DFT results

crystal; space group; theory; remark; formation energy per atom [eV atom⁻¹]; experiment
ordered In₂.₅Al₀.₅N₂Sb; P3m1; r²SCAN+SOC; -; -0.15; -
CeFe2Mg3; P6/mmm; PET-OMat-S (machine-learned potential); -; 0.27; -
BaY₂N₂; I4/mmm; DFT-LDA; -; -1.53; -
Y₃ZrRh₄; P4/mmm; PET-OMAD-S (machine-learned potential); -; -0.82; -
LiPd2Zn; Fm-3m; DFT-LDA; -; -0.60; -
3C-silicon carbide; F-43m; MACE-MPA-0 (machine-learned potential); -; -0.28; formation enthalpy = -65.3 kJ/mol (cubic, beta, 298.15 K)
IrCuS₄; Cmmm; HSE06 hybrid DFT; doubtful: it relaxed to a cell whose proportions differ from the given one's by over 8%; 0.13; -
C7Cl5N; Pc; DFT-LDA; doubtful: it includes the strain energy of another functional's geometry; 0.10; -